NH2N on the (100) surface of rhodium by r2SCAN+rVV10//rev-vdW-DF2 (remark: the same calculation in rev-vdW-DF2 missed its lab check) => formation energy relative to NH3(g) and H2(g) 0.93 eV
porous organosilicate glass (SiCOH) with a CH3:Si ratio of 2:3 (Si27C18O45H54 model), reaction Si-CH3 + H2S → Si-SH + CH4 of one molecule with one Si-CH3 bond, for the bond with the lowest-lying transition state identified by PBE0-D3(BJ) on r2SCAN+rVV10 geometries (remark: barely checked against measurements; the glass is a bond-switching model; probably about 0.2 eV too low, to judge by coupled cluster on molecules) => activation energy Ea from the lowest-energy pre-reaction state at the bond 2.47 eV
amorphous Al2SiO5, reaction Al-O + H2 → Al-H + H-O of one molecule with one Al-O bond, at one 1.92 Å bond picked for a low transition state, with the attacked Al bonded to 5 O, and the leaving O to 3 Al at angles of 124° and 127° to the bond by r2SCAN+rVV10 (remark: not checked against measurements; a learned potential made the glass; the search is unsure in glasses with a metal) => E(pre-reaction complex) − E(empty glass) − E(free molecule) -0.19 eV
Mg3CdTe4 (P-43m), Ir on Cd's site, an ordered alloy by DD-RSH-CAM => ZPL for capture of a valence-band hole (initial charge state -1) 2.38 eV, Franck–Condon shift for hole capture at charge -1 0.35 eV, avg. phonon energy (h⁺ capture at q = -1) 20 meV, lower bound on the Huang–Rhys factor S for hole capture in charge state -1 17.6, classical energy barrier for hole capture by multiphonon emission at charge -1 2.92 eV, vertical emission energy for radiative hole capture by the -1 state 2.03 eV
atomic Cl adsorbed on Si-terminated CoSi2(111) precovered with 2.7 Me-amd per nm², 1.49 nm² cell, Me-amd: N,N'-dimethylacetamidinate by optB88-vdW//rev-vdW-DF2 (remark: the same calculation in rev-vdW-DF2 missed its lab check on clean surfaces; the layer rearranges into a lower form than its reference; the layer has a lower arrangement that the search missed) => adsorption energy E_ads (negative = bound) -3.77 eV
a-InGaZnO (In:Ga:Zn = 2:1:1), non-defective by r2SCAN with semicore states (remark: such values missed their lab check, which had only other elements; a learned potential made the glass) => mean absolute C_Q(¹¹⁵In), avg. of 8 quenched samples 215 MHz, lowest per-sample mean magnitude of the ¹¹⁵In nuclear quadrupole coupling constant C_Q across 8 quenched samples 198 MHz, largest site-averaged ¹¹⁵In C_Q magnitude among 8 quenched models 229 MHz, 1σ quench-to-quench scatter of the mean absolute C_Q of ¹¹⁵In (8 quenched samples) 11 MHz
the reaction Ir(hfac)(CO)2* → Ir(CF3C(O)CC(CF3)O)(CO)2* + H* on Ir(111) precovered with 5.6 NH per nm², 1.61 nm² cell, hfac: hexafluoroacetylacetonate by optB88-vdW//rev-vdW-DF2 (remark: the same calculation in rev-vdW-DF2 missed its lab check on clean surfaces' barriers; the layer has a lower arrangement that the search missed; the barrier may be too high, as the path starts above the reactants' lowest state; counts from the reactant's rearranged layer; the top may be too high, as its layer is in a higher form than the reactant's; the search may have missed a lower arrangement of the layer) => TS energy vs. gas-phase reactant -0.70 eV, ΔEa,app (covered − clean), with gas-phase reference states 0.97 eV
Cl at a subsurface interstitial site of the Si/Ti-terminated Ti5Si3(0001) surface, 2.1 × 10¹⁴ Cl atoms/cm², most stable position down to a depth of 2.15 Å by BEEF-vdW on rescaled rev-vdW-DF2 geometries (remark: the same calculation in rev-vdW-DF2 missed its lab check on pure metals; run without spin, though it may be magnetic) => absorption energy of chlorine with respect to gaseous HCl minus half a molecule of H2 (negative values are exothermic) -0.18 eV, energy relative to the adsorbed state Cl* 2.43 eV
bare monoclinic ZrO2(-111), surface Zr atom (bonded to 6 O, and to Cl of the adsorbate; 1.1 Å below the adsorbate-free surface's top heavy atom; one of 2 alike) beside intact adsorbed TaCl5, coverage 0.75 per nm² by PBEsol ΔSCF on r2SCAN+rVV10 geometries (remark: its lab check passed, but had no case like this; less sure for a transition metal in a compound) => Zr 3d5/2 binding energy shift relative to the substrate peak 0.05 eV
AbC BaC structure of the antiparallel (AP) bilayer with MgCl2 above HfS2, registry given bottom first, anions in caps, strained to a shared lattice constant a by r2SCAN+rVV10 (remark: not checked against measurements) => VB edge position at Γ relative to E_vac on the upper side -6.640 eV, layer-resolved VBM weight (layer 1, numbered bottom to top) 100 %, layer-resolved VBM weight (layer 2, numbered bottom to top) 0.00 %, CBM at M vs. vacuum (top surface) -5.047 eV, proportion of the conduction-band-edge state localised in layer 1 from the bottom 100 %, proportion of the conduction-band-edge state localised in layer 2 from the bottom 0.00 %
transition state of the gas-phase ligand exchange Al(CH3CH(CH3)O)(CH3)2 + GeH4 → AlH(CH3)2 + GeH3OCH(CH3)2, on the S = 0 spin surface by ωB97X-D3(BJ) => Al···O separation in the bond undergoing cleavage 1.81 Å, order of the breaking aluminum-oxygen bond from Mayer analysis 0.69, Ge···H separation in the bond undergoing cleavage 1.76 Å, order of the breaking germanium-hydrogen bond from Mayer analysis 0.51, forming Al–H bond length 1.74 Å, Mayer bond order of the incipient Al···H bond 0.41
cubic BN, nearest-neighbor Be_B–C_N pair, most stable geometry for each charge state by DFT-HSE06 (remark: the pair may not be bound; not checked against measurements) => variation in defect formation energy with Fermi level at the top of the valence band, charge state -2, isotropic volume change of -1.5% 204 meV, variation in defect formation energy with Fermi level at the top of the valence band, charge state -2, isotropic volume change of +1.5% -205 meV, change in defect formation energy at -2% biaxial strain in the (001) plane, most favorable orientation, charge state -2, Fermi level at the VBM 200 meV, change in defect formation energy at +2% biaxial strain in the (001) plane, most favorable orientation, charge state -2, Fermi level at the VBM -805 meV, change in defect formation energy at -1% strain under uniaxial stress along [110] for charge state -2, most favorable orientation, Fermi level at the VBM 0 meV, change in defect formation energy at +1% strain under uniaxial stress along [110] for charge state -2, most favorable orientation, Fermi level at the VBM -204 meV
beta-Ga2O3, nearest-neighbor F_O–Zn_Ga pair, charge +1, spin 1/2, on the Ga site with 4 O at a mean 1.84 Å and the O site with 3 Ga at a mean 1.91 Å, about C1 symmetry, nucleus: O with 2 Ga at 1.90 to 2.03 Å and 1 Zn at 1.96 Å, with the most spin by DFT-HSE06 => ¹⁷O principal hyperfine coupling constant (smallest in magnitude) 36.0 MHz, ¹⁷O principal hyperfine coupling constant (middle by magnitude) 36.5 MHz, largest-magnitude principal value of the ¹⁷O hyperfine tensor -284 MHz, core-polarization contribution to the ¹⁷O isotropic hyperfine coupling constant 91.9 MHz
non-crystalline HfO2 carrying 6.7 OH per nm² of surface, surface Hf atom (bonded to 6 O, and to N of the adsorbate; 3.2 Å below the adsorbate-free surface's top heavy atom) beside intact adsorbed SiH2(NMe2)2, adsorbed at an areal density of 0.84/nm² by HSE06 ΔSCF on r2SCAN+rVV10 geometries (remark: its lab check passed, but had no case like this; one small patch, and a learned potential made the glass; less sure for a transition metal in a compound) => Hf 4f7/2 binding energy shift relative to the substrate peak 0.32 eV
(101) face of alpha-cristobalite (SiO2) bearing 4.9 NH2 groups per square nanometer, O atom (bonded to N of the surface) of reacted O3 (split into H2NO (with NH2 from the slab, with no bond to the surface) and O2 (on Si)), adsorbed at an areal density of 0.61/nm² by r2SCAN on r2SCAN+rVV10 geometries (remark: one of several forms of this termination; the surface is metastable, as it has a lower form; other products may be lower) => ground-state q_Bader(O) -0.31 e
amorphous In-Ga-Zn oxide (In:Ga:Zn = 1:4:1), O atom (of a hydroxyl; neighbours Ga at 1.97 Å (which has 4 O), Ga at 1.97 Å (5 O); H at 0.983 Å; 0.98 Å from the defect) at interstitial H (charge +1; as a hydroxyl; nearest metals Ga at 2.4 Å, Ga at 2.4 Å, Ga at 2.7 Å, In at 3.1 Å and Ga at 3.1 Å), 1 eV broadening, energy scale calibrated to ZnO's measured peak by r2SCAN with a full core hole (remark: not checked against measurements; a learned potential made the glass) => σ_peak (O K-edge absorption, 1st of 2 peaks) 1.84 Mb, oxygen K-edge photoabsorption cross section at peak 2 of 2 0.49 Mb
amorphous La2Hf2O7, reaction La-O + H2O → La-OH + H-O of one molecule with one La-O bond, at one 2.5 Å bond picked for a low product, with the attacked La bonded to 7 O, and the leaving O to 2 Hf and 1 La at angles of 105° and 108° to the bond by r2SCAN on r2SCAN+rVV10 geometries (remark: not checked against measurements; a learned potential made the glass; other bonds change too; the search is unsure in glasses with a metal; the energy may include a settling of the glass) => E(pre-reaction complex) − E(empty glass) − E(free molecule) -0.04 eV
reaction AlH3(N(CH3)3)* → AlH3* + N(CH3)3* on Al-terminated γ-TiAl(110) precovered with 8.8 Cl per nm², slab cell with a surface area of 1.37 nm² by RPBE//rev-vdW-DF2 (remark: the surface itself rearranges; the layer rearranges into a lower form than its reference; an adsorbed state may be short-lived; it may split as it lands; the layer has a lower arrangement that the search missed; counts from the reactant's rearranged layer; the search may have missed a lower arrangement of the layer; may include a further rebuilding of the surface; the layer is metastable; only an estimate, as no saddle converged) => ETS − EIS, with the adsorbed reactant as initial state 0.98 eV
sphalerite ZnSe, P_Se defect, spin magnetic moments of 0 and 1 μB in charge states +1 and 0, respectively by DFT-HSE06 (remark: one vibration describes it poorly; such barriers missed their lab check, and real ones can be far lower) => classical activation energy for electron capture at charge +1, from the CC diagram 0.04 eV
WN (Pm-3m), Rh_N defect by DFT-r2SCAN => Rh Bader charge -0.44 e, magnetic moment on the Rh atom 0 Bohr magnetons, relaxation volume 8.5 Å3, nearest Rh–N separation 2.34 Å, nearest Rh–W separation 2.51 Å
Janus monolayer Sn2STe of SnS type with Sn–S in the top sublayer and Sn–Te in the bottom sublayer, paraelectric reference structure, lattice constants of the ferroelectric phase by HSE06 on r2SCAN+rVV10 geometries (remark: not checked against measurements) => E_tot w.r.t. the polar form 261.30 meV per 4-atom cell
non-crystalline Ga-Zn oxide of metal composition Ga:Zn = 2:1, Ga atom (bonded to 4 O; 2.86 Å from the defect) at interstitial H (charge -1; as a hydroxyl; nearest metals Ga at 2.4 Å, Zn at 2.5 Å, Ga at 2.7 Å, Zn at 2.8 Å and Ga at 2.9 Å) by HSE06 on r2SCAN geometries (remark: such values missed their lab check; a learned potential made the glass; metals trap two of the electrons; includes a lasting rearrangement of the glass) => ⁷¹Ga NMR quadrupolar coupling parameter C_Q 13.7 MHz
the aqueous cleavage of the Si-O bond of Si(OSiH3)F2-OSiH3 (a cluster model of SiO2) by HF2⁻, 6 further explicit waters, etchant at 1 mol/L, associative path by LC-ωPBE-D3(BJ)/SMD//B3LYP-D4 (remark: this method missed its lab check) => G_rel of the 4th TS (Si–O bond-breaking step, 25 °C, separated reactants as reference) 20.4 kJ mol⁻¹, Gibbs energy ΔG of the post-reactive complex relative to the reactants at infinite separation (25 °C) 3.4 kJ mol⁻¹
interstitial O near SiO2 on the (0001) and (000-1) faces of 4H-SiC, 4.6 Å inside 4H-SiC at interface 1 with SiO2 (Si face, (0001)), bonds to 1 C plus 1 Si in the 0 charge state and to 3 Si in the -2 charge state by DFT-r2SCAN (remark: one site in one model; shallow levels aren't counted) => stable charge state at the VBM of 4H-SiC 0.00 e, thermodynamically stable charge state with the Fermi level at the 4H-SiC CBM -2 e
ordered Hf0.5Zr0.5O2 (Pc), Rh_Hf defect, net magnetization 0 μB (q = -3), 1 μB (q = -4), metastable geometry for q = -3 by HISS (remark: it has rearranged away from the named sites; a lower electronic state was found; one charge is never the lowest (negative U); such values missed their lab check) => vertical electron photoionization energy of the defect in charge state -4 2.60 eV
bare Ag(111), ordered monolayer of the alcohol C8H18O (R-OH → RO* + ½ H2, R = octyl), 3.97 molecules per nm², 2 per cell by r2SCAN+rVV10 on rev-vdW-DF2 geometries (remark: this kind of calculation missed its lab check; such changes were mostly too negative) => work function difference (coated minus uncoated) -0.72 eV
Hf(C5H5)(NMe2)3 on clean nickel (111), molecularly adsorbed at 1.20 per nm² by rev-vdW-DF2 (remark: partly dissociated, with a bond stretched by over 18%) => length of the shortest adsorbate-to-surface Hf-Ni bond 2.64 Å
reaction [NbO(H3SiO4)(OH)2(H2O)2] + H4SiO4 ⇌ [NbO(H3SiO4)2(OH)(H2O)2] + H2O in aqueous solution, ligand, in any protonation state: silicate by r2SCAN-D4/SMD//B3LYP-D4 with 12 explicit outer waters (remark: not checked against measurements, and ωB97M-V/SMD's mean absolute error on binding constants is 2.5 log units) => logarithm of the equilibrium constant (log_10 K) at 25 °C 2.3
Al2O3 on InGaZn4O7 (both amorphous), O atom (bonded to 1 Ga at 1.86 Å and 3 Zn at 2.00 to 2.11 Å; 3.3 Å from the defect's centre; 4.2 Å into the amorphous InGaZn4O7 from the interface) at an O vacancy (charge +2; 1.0 Å into the amorphous InGaZn4O7 from the interface) in a stack by HSE06 ΔSCF (remark: atoms' shifts narrowly missed their lab check; one small model of the interface; includes a wider rearrangement of the stack) => ΔEB(O 1s) referenced to the average line position inside the a-InGaZn4O7 layer without the defect 0.54 eV
TiSi2 (Fddd), Cr on Ti's site by PBEsol on r2SCAN geometries (remark: not checked against measurements) => solution energy of Cr relative to bulk Cr and bulk Ti 0.93 eV
single Rh interstitial in H-free a-SiOC containing 9% C, total charge +1, EF halfway between the band edges, sample mean over cells with the metal at each cell's lowest-energy site by r2SCAN+rVV10 on r2SCAN geometries (remark: not checked against measurements; the glass is a bond-switching model) => solution energy referenced to bulk Rh 3.21 eV, solution energy relative to a free Rh atom -2.58 eV
ZrCl4 adsorbed on H-terminated 4H-SiC(000-1), with one H on each top C atom, molecularly adsorbed at 1.02 per nm² by r2SCAN+rVV10 (remark: not checked against measurements) => adsorption energy (negative if bound) -0.39 eV